* Y2AlSi2 (yttrium aluminum silicide) [P4/mbm]: r2SCAN meta-GGA mean Bader charge (Y) 1.51 e, mean Bader charge (Al) 0.60 e, mean Bader charge (Si) -1.81 e
* BaHCl [P4/nmm]: r2SCAN meta-GGA mean Bader charge (Ba) 1.53 e, mean Bader charge (H) -0.70 e, mean Bader charge (Cl) -0.83 e
* (NH4)2Fe(C2O4)Cl3·2H2O [P21/m]: r²SCAN+U+rVV10 mean Bader charge (N) -1.18 e, mean Bader charge (H) 0.54 e, mean Bader charge (Fe) 1.84 e, mean Bader charge (C) 1.74 e, mean Bader charge (O) -1.25 e, mean Bader charge (Cl) -0.67 e
* Ag2MnO2(PO4) [C2/m]: r²SCAN+U mean Bader charge (Ag) 0.87 e, mean Bader charge (Mn) 2.03 e, mean Bader charge (P) 3.88 e, mean Bader charge (O) -1.27 e
* CrNb3Se6 (chromium niobium selenide) [P6322]: r2SCAN meta-GGA mean Bader charge (Cr) 1.19 e, mean Bader charge (Nb) 1.38 e, mean Bader charge (Se) -0.89 e
* ScNpO4 (scandium neptunium oxide) [Cmmm]: r²SCAN+U mean Bader charge (Sc) 2.16 e, mean Bader charge (Np) 2.74 e, mean Bader charge (O) -1.22 e
* CaLa2Rh2 intermetallic [P4/mbm]: r2SCAN meta-GGA mean Bader charge (Ca) 1.00 e, mean Bader charge (La) 1.21 e, mean Bader charge (Rh) -1.71 e
* Sc4Ni2InGe4 (scandium nickel indium germanide) [C2/m]: r2SCAN meta-GGA mean Bader charge (Sc) 1.52 e, mean Bader charge (Ni) -0.48 e, mean Bader charge (In) -0.45 e, mean Bader charge (Ge) -1.17 e
* Sr6IrIn2 intermetallic [P21/c]: r2SCAN meta-GGA mean Bader charge (Sr) 1.16 e, mean Bader charge (Ir) -2.31 e, mean Bader charge (In) -2.33 e
* SmRh3B (samarium rhodium boride) [Pm-3m]: r2SCAN meta-GGA mean Bader charge (Sm) 1.60 e, mean Bader charge (Rh) -0.50 e, mean Bader charge (B) -0.09 e
* Ti6RuGa3 intermetallic [P21/m]: r2SCAN meta-GGA mean Bader charge (Ti) 0.96 e, mean Bader charge (Ru) -1.98 e, mean Bader charge (Ga) -1.26 e
* Sn5Sb4Te [Immm]: r²SCAN+rVV10 mean Bader charge (Sn) 0.42 e, mean Bader charge (Sb) -0.38 e, mean Bader charge (Te) -0.58 e
* Y7RhS5 (yttrium rhodium sulfide) [Cmcm]: r2SCAN meta-GGA mean Bader charge (Y) 1.62 e, mean Bader charge (Rh) -2.88 e, mean Bader charge (S) -1.69 e
* Cs3Rb2AgCl6 (cesium rubidium silver chloride) [C2/m]: r²SCAN+rVV10 mean Bader charge (Cs) 0.84 e, mean Bader charge (Rb) 0.85 e, mean Bader charge (Ag) 0.63 e, mean Bader charge (Cl) -0.81 e
* PdPt2Au8 [C2/m]: r2SCAN meta-GGA mean Bader charge (Pd) 0.09 e, mean Bader charge (Pt) -0.08 e, mean Bader charge (Au) 0.01 e
* Gd5Y3O12 (gadolinium yttrium oxide) [I212121]: r2SCAN meta-GGA mean Bader charge (Gd) 2.12 e, mean Bader charge (Y) 2.22 e, mean Bader charge (O) -1.44 e
* SrLa2Ga6 [P6/mmm]: r2SCAN meta-GGA mean Bader charge (Sr) 1.37 e, mean Bader charge (La) 1.48 e, mean Bader charge (Ga) -0.72 e
* Ba5Ga4 [C2/m]: r2SCAN meta-GGA mean Bader charge (Ba) 0.96 e, mean Bader charge (Ga) -1.20 e
* TiPtZn2 intermetallic [F-43m]: r2SCAN meta-GGA mean Bader charge (Ti) 1.44 e, mean Bader charge (Pt) -1.68 e, mean Bader charge (Zn) 0.12 e
* MnRhGeO6 [P42nm]: r²SCAN+U mean Bader charge (Mn) 2.06 e, mean Bader charge (Rh) 1.73 e, mean Bader charge (Ge) 2.57 e, mean Bader charge (O) -1.06 e
* CrTa3(PO4)6 [R3]: r²SCAN+U mean Bader charge (Cr) 2.06 e, mean Bader charge (Ta) 3.18 e, mean Bader charge (P) 3.92 e, mean Bader charge (O) -1.46 e
* Cs2Sn2Se2S [C2/m]: r²SCAN+rVV10 mean Bader charge (Cs) 0.78 e, mean Bader charge (Sn) 0.80 e, mean Bader charge (Se) -1.01 e, mean Bader charge (S) -1.13 e
* ZrNi2Zn20 intermetallic [Fd-3m]: r2SCAN meta-GGA mean Bader charge (Zr) 1.39 e, mean Bader charge (Ni) -0.46 e, mean Bader charge (Zn) -0.02 e
* Sr3Ag2Ge4 (strontium silver germanide) [C2/m]: r2SCAN meta-GGA mean Bader charge (Sr) 1.42 e, mean Bader charge (Ag) -0.61 e, mean Bader charge (Ge) -0.76 e
* La4PNS2 [P2/m]: r2SCAN meta-GGA mean Bader charge (La) 1.66 e, mean Bader charge (P) -1.83 e, mean Bader charge (N) -1.87 e, mean Bader charge (S) -1.46 e
* Zr2Ni3AuAl2 intermetallic [P3m1]: r2SCAN meta-GGA mean Bader charge (Zr) 1.68 e, mean Bader charge (Ni) -1.50 e, mean Bader charge (Au) -2.01 e, mean Bader charge (Al) 1.58 e
* KNiUTe3 (potassium nickel uranium telluride) [Cmcm]: r²SCAN+rVV10 mean Bader charge (K) 0.81 e, mean Bader charge (Ni) 0.11 e, mean Bader charge (U) 1.70 e, mean Bader charge (Te) -0.87 e
* GeSb3Te6 [P21/m]: r²SCAN+rVV10 mean Bader charge (Ge) 0.41 e, mean Bader charge (Sb) 0.60 e, mean Bader charge (Te) -0.37 e
* PNF2 [Cmc21]: r²SCAN+rVV10 mean Bader charge (P) 3.84 e, mean Bader charge (N) -2.19 e, mean Bader charge (F) -0.83 e
* K2MgHgI6 (potassium magnesium mercury iodide) [P1]: r²SCAN+rVV10 mean Bader charge (K) 0.85 e, mean Bader charge (Mg) 1.65 e, mean Bader charge (Hg) 0.42 e, mean Bader charge (I) -0.63 e
* SrCaLaBiO6 [Pc]: r2SCAN meta-GGA mean Bader charge (Sr) 1.62 e, mean Bader charge (Ca) 1.57 e, mean Bader charge (La) 2.15 e, mean Bader charge (Bi) 2.57 e, mean Bader charge (O) -1.32 e
* Y3Cu2Ag3 intermetallic [P-62m]: r2SCAN meta-GGA mean Bader charge (Y) 1.65 e, mean Bader charge (Cu) -1.15 e, mean Bader charge (Ag) -0.88 e